Simulation summary

Task: estimate the PBEsol result for trigonal BaPbBO3Br (No. 143) (-2.4% equibiaxial strain in (0001)).
Answer: lowest ω_opt(Γ) (< 0 if imaginary) 26.93 cm^-1, average ε∞ 3.485, long-wavelength refractive index n∞ averaged over polarisation directions 1.867 and birefringence (ne − no) 0.002